Crystal; Space group; System; Functional; Remark; Result
ZrTiN; Pmmn; Hf substituting for Zr, 12.5% Hf; PBEsol; -; D(E) averaged from about 0.4 eV below to about 0.4 eV above E_F 0.688 states/eV per atom
YNi4In; F-43m, no. 216; iron atom occupying a nickel lattice site, 1 in 16; PBEsol; doubtful; total magnetization of the cell 3.044 Bohr magnetons
cesium hexabromouranate(IV) (Cs2UBr6); Fm-3m, no. 225; (111) slab, 6.4 Å film; r2SCAN; -; maximum local spin moment 2.087 Bohr magnetons
Cr4AgZnSe8; I-4m2, no. 119; bromine atom occupying a selenium lattice site (next to 1 Ag and 3 Cr), 1 in 16; r²SCAN+rVV10; -; "D(E) averaged from about 0.4 eV below to about 0.4 eV above E_F 0.239 states/eV per atom; near-E_F spin polarization 53.93 %; total magnetization of the cell 23.12 Bohr magnetons; maximum local spin moment 3.054 Bohr magnetons"
strontium gallate (SrGa2O4); Ama2, no. 40; fluorine atom occupying an oxygen lattice site (site 1 of 3), 1 in 24; r2SCAN; -; energy of substitution 1.20 eV
rutile germania; -; platinum atom occupying a germanium lattice site, 1 in 8; SOGGA; -; energy of substitution 3.80 eV
rock-salt BaO; Fm-3m; -; HSE06+D3; -; m_h* (harmonic average over directions) 0.935 m₀
ordered In0.5Ga0.5S; Cm, no. 8; ultrathin sheet, 1 layer; mBEEF; doubtful; electron affinity 3.60 eV